A missing Si atom in RhSi (Pnma, No. 62) was studied in r2SCAN (remark: this method missed its lab check on diffusion in compounds), where its Em (∥ a) equals 1.67 eV, its Qa (E_f + Em), stoichiometric crystal at 300 °C equals 3.83 eV, its migration barrier along b equals 0.89 eV, its b-axis diffusion activation energy, E_f + Em, stoichiometric crystal at 300 °C equals 3.05 eV, its c-axis migration barrier equals 1.67 eV and its activation energy for diffusion along c (formation + migration), stoichiometric crystal at 300 °C equals 3.83 eV.